SiO2 in C2 by r2SCAN+D4 (remark: doubtful) -> hole mass (harmonic mean over directions) 4.676 m_e
SnZnO3 in R32 by PBEsol -> hole mass (harmonic mean over directions) 1.607 m_e